Cs2AuMnBr6 [I4/mmm], (100) surface, 11.6 Å film
functional: PBEsol
E_surf: 0.12 J/m^2

In3Se [R-3m], (11-20) face, 9.8 Å slab
functional: HSE06
remark: doubtful: it includes the strain energy of another functional's geometry
E_surf: 0.32 J/m^2

Zr2NbBi [P4/mmm], (110) face, 15.5 Å slab
functional: HSE03
remark: doubtful: it includes the strain energy of another functional's geometry
E_surf: 1.35 J/m^2

Co3Ni [R-3m], (11-20) face, 6.1 Å slab
functional: SevenNet-l3i5 (machine-learned potential)
E_surf: 2.90 J/m^2

Co2Pt3Ni4 [C2/m], (001) face, 11.1 Å slab
functional: EAM (force field)
E_surf: 2.40 J/m^2

Rh5AgIn4 [P4/mmm], (101) surface, 12.5 Å film
functional: HSE06
remark: doubtful: it includes the strain energy of another functional's geometry
E_surf: 1.87 J/m^2

RuCu2Al3 [P4/mmm], (110) face, 12.8 Å slab
functional: BEEF-vdW
remark: doubtful: it includes the strain energy of another functional's geometry
E_surf: 1.45 J/m^2

VIr2 [I41/amd], (101) surface, 3.7 Å film
functional: r²SCAN
remark: doubtful: it includes the strain energy of another functional's geometry
E_surf: 3.08 J/m^2

SrMgAgSn2 [I-4m2], (100) face, 11.5 Å slab
functional: r²SCAN
E_surf: 0.83 J/m^2

ordered LiBr0.5I0.5 [Cm], (010) face, 6.5 Å slab
functional: HSE06
E_surf: 0.15 J/m^2

germanium oxide [C2/m], (100) face, 13.7 Å slab
functional: r2SCAN+rVV10
E_surf: 1.13 J/m^2

TiW4 [I4/m], (110) face, 19.9 Å slab
functional: PBEsol
E_surf: 4.06 J/m^2

Nb2Cu [I4/mcm], (101) surface, 3.8 Å film
functional: PBEsol
E_surf: 2.36 J/m^2

Pb2Cd2SnSe5 [R-3m], (11-20) face, 4.2 Å slab
functional: HSE06
remark: doubtful: it includes the strain energy of another functional's geometry
E_surf: 0.12 J/m^2

Gd2CCl [R-3m], (11-20) face, 3.6 Å slab
functional: r²SCAN
E_surf: 0.96 J/m^2

VWCr2 [Fm-3m], (110) face, 4.2 Å slab
functional: r²SCAN
E_surf: 3.35 J/m^2